[r2SCAN] tetragonal SrRuO3 in I4/mcm, isolated Bi impurity (remark: it replaces Sr; with a chemical potential of -5.42 eV for the replaced atom): enthalpy of dissolution of the solute from its elemental form = -0.42 eV
[r2SCAN] Ni3PdSi4 in P2_1/m, dilute boron dopant on a silicon site (B(Si)) (remark: with a chemical potential of -0.1 eV for the replaced atom): enthalpy of dissolution of the solute from its elemental form = 1.22 eV
[r2SCAN] ThPtGa in P-62m, isolated Mn impurity (remark: it replaces Ga; with a chemical potential of -0.79 eV for the replaced atom): enthalpy of dissolution of the solute from its elemental form = 0.12 eV
[r2SCAN] Mn3B4 in Immm, isolated Cu impurity (remark: it replaces Mn; with a chemical potential of -0.86 eV for the replaced atom): enthalpy of dissolution of the solute from its elemental form = 1.07 eV
[r2SCAN] Y3Cu4Ge4 in Immm, dilute As solute (remark: it replaces Ge; with a chemical potential of -0.69 eV for the replaced atom): enthalpy of dissolution of the solute from its elemental form = -1.28 eV
[r2SCAN] eta-Mn3N2 in I4/mmm, isolated Al impurity (remark: it replaces Mn; with a chemical potential of -0.29 eV for the replaced atom): enthalpy of dissolution of the solute from its elemental form = -0.88 eV
[r²SCAN+rVV10] BaAs3 in C2/m, dilute Cu solute (remark: it replaces As; with a chemical potential of -0.2 eV for the replaced atom): enthalpy of dissolution of the solute from its elemental form = 0.84 eV
[r2SCAN] YCuAl in P-62m, isolated Mn impurity (remark: it replaces Al; with a chemical potential of -0.97 eV for the replaced atom): enthalpy of dissolution of the solute from its elemental form = 0.08 eV